{"formula": "Sr2Cu2MgTiS6", "sg": "P21/c", "case": "(10-1) surface, against: TiO2", "xc": "band alignment (HSE06, as a correction to r2SCAN+rVV10)", "ΔE_c vs rutile TiO2 (HSE06, most stable face) [eV]": 1.49, "hole barrier Φ_h from rutile TiO2 at the HSE06 level [eV]": -3.77, "limiting carrier injection barrier from rutile TiO2 (HSE06) [eV]": -3.77}
{"formula": "Hf2Zr5B4N4", "sg": "R-3m", "xc": "GGA-PBEsol", "calculated bandgap energy [eV]": 0.00}
{"formula": "orthorhombic Lu2O2Te", "sg": "#62", "xc": "r²SCAN", "shear modulus [GPa]": 37, "modulus of elasticity in tension [GPa]": 97}
{"formula": "MgCd2P2", "sg": "P-3m1", "xc": "r2SCAN+rVV10", "volume [Å^3/atom]": 20.3}